Computed values

## transition state of the gas-phase protolysis TaH3Cp2 + CH3CH2OH → TaH2(CH3CH2O)Cp2 + H2, on the singlet potential energy surface
ωB97X-D3(BJ) results
H···H distance (forming bond): 0.90 angstrom
Mayer bond order (MBO) of the H–H bond being formed: 0.53